MgGeSe2 (space group R-3m) / r2SCAN / mass per unit volume 4.879 g/cm3 / nearest-neighbor distance averaged over all atoms 2.771 angstrom / unit cell dimension a 3.947 angstrom / length of lattice vector c 19.29 angstrom / average Se-site bond length (6 nearest neighbors) 2.789 angstrom
GeSiC2 (space group P-4m2), +3% biaxial strain in the (001) plane, other dimensions held / PBEsol / theoretical energy band gap 1.6 eV
TaHfSe2Te2 (space group P2/m) / rVV10 (remark: without LO-TO splitting) / highest Γ-point phonon frequency 210 1/cm
InSc2Y3N6 (space group C2/m), ε = +3.6% along [010], all other strain components zero / LDA / theoretical energy band gap 0.6 eV
InCuRh2B (space group P4/mmm) / MACE-MPA-0 (machine-learned potential) / modulus of rigidity (Hill average) 57.70 GPa / Hill Young's modulus EH 156.0 GPa / elastic stiffness coefficient c11 322.6 GPa / elastic stiffness coefficient c12 139.7 GPa / elastic stiffness coefficient c13 97.70 GPa / elastic stiffness coefficient c33 276.5 GPa
Ag2KRbSe2 (space group P4mm) / DD-r2SCANH / theoretical minimum direct energy gap 1.962 eV
rock-salt ZrN (space group Fm-3m), -1.6% isotropic strain within the (111) plane / LAK / electronic DOS in a window of about ±0.2 eV centered on the Fermi energy 0.325 states/eV per atom / mean Fermi velocity ⟨vF⟩ 10.15 10⁵ m/s / average in-plane stress (tensile positive) -7.068 GPa
PdKCsO2 (space group C2/m), using the KRbPdO2 cell parameters / PBEsol (remark: without LO-TO splitting) / highest Γ-point phonon frequency 534 1/cm
Pt3SeS3Te2 (space group P3m1), -2.4% isotropic strain within the (0001) plane / HSE06+D3(BJ) (remark: doubtful: it relaxed to a cell whose proportions differ from the given one's by over 8%) / theoretical energy band gap 0.0 eV
AlGaO3 (space group R3m) / r2SCAN+D3(BJ) (remark: without LO-TO splitting) / highest Γ-point phonon frequency 742 1/cm
NaSnAs (space group P3m1) / r2SCAN / formation energy per atom -0.4 eV atom⁻¹
ZrMoTiTe6 (space group R3) / r2SCAN+rVV10 / electronic DOS in a window of about ±0.4 eV centered on the Fermi energy 0.386 states/eV per atom / near-EF spin polarization 15.58 % / highest phonon frequency at q = 0 for the cell used in the calculation 242.3 1/cm / maximum local spin moment 1.866 μ_B
Zn3PdIr2 (space group Cmmm) / MS0 / volume per atom 13 Å³/atom
YLa3As4 (space group Cmmm) / r2SCAN / mass per unit volume 5.861 g/cm3 / nearest-neighbor distance averaged over all atoms 3.028 angstrom / unit cell dimension a 8.641 angstrom / cell length b 12.22 angstrom / length of lattice vector c 4.323 angstrom / average As-site bond length (6 nearest neighbors) 3.056 angstrom
W2Hf3 (space group R-3m) / r2SCAN (remark: without LO-TO splitting) / highest Γ-point phonon frequency 192 1/cm
Ag2TeO4 (space group Fddd) / r2SCAN (remark: doubtful: it relaxed to a cell whose proportions differ from the given one's by over 8%) / theoretical energy band gap 0.0 eV
PbGe3Si2N8 (space group R-3m) / PET-OMat-S (machine-learned potential) / elastic stiffness coefficient c44 141.0 GPa / Hill-averaged Poisson ratio 0.203 / aggregate compressional wave velocity VP 7.798 km/s / transverse elastic wave velocity in the polycrystal 4.762 km/s / ΘD (elastic) 714.7 K
Ir2VTaO8 (space group Immm), -0.5% isotropic strain within the (001) plane / r2SCAN+rVV10 / theoretical energy band gap 0.0 eV
ZnCaSi2 (space group R-3m) / AM05 / mean Fermi velocity ⟨vF⟩ 7.194 10⁵ m/s
GaCoRuHf (space group F-43m) / PBEsol / incompressibility 210 GPa
B2S2O9 (space group C2) / r2SCAN+D3(BJ) / theoretical energy band gap 7.8 eV
GaHf4PC2 (space group P-6m2) / AM05 / volume per atom 15 Å³/atom
Ga3SiCN3 (space group Pm) / PBEsol / formation energy per atom -0.6 eV atom⁻¹
Pb2Hg2TeSe3 (space group Fmm2) / MGGAC (remark: doubtful) / hole conductivity effective mass (directional harmonic mean) 0.805 mₑ